Calculated properties

| compound | symmetry | case | theory | remark | result |
|---|---|---|---|---|---|
| MgFe2B2 | I4/mmm | - | SOGGA11 | - | theoretical energy gap 0.0 eV |
| As5P | - | freestanding sheet, +0.75% biaxial strain in its plane | PBEsol | doubtful | IP 4.1 eV |